PBE gives an Y-on-Sr substitution in tausonite (SrTiO3) (substituted fraction x = 1/8) a calculated max. energy gap near EF of 1.956 eV and a calculated gap between the highest occupied and lowest unoccupied levels of 0.000 eV. When undoped SrTiO3 (Pm-3m) is measured, the band gap is 3.2 eV (298 K).

PBEsol gives Hf2GeSiO8 (I-4, No. 82) a calculated max. energy gap near EF of 4.375 eV and a calculated gap between the highest occupied and lowest unoccupied levels of 4.375 eV.

r2SCAN gives a Sb-on-Se substitution in ordered CdSe0.5Te0.5 (P3m1, No. 156) (substituted fraction x = 1/9) a calculated max. energy gap near EF of 0.740 eV and a calculated gap between the highest occupied and lowest unoccupied levels of 0.000 eV.

PW91 predicts that Al substituting for Ge (site 1 of 3) in Ge3Si5 (P1) (1 in 12) has a calculated max. energy gap near EF of 0.541 eV and a calculated gap between the highest occupied and lowest unoccupied levels of 0.000 eV.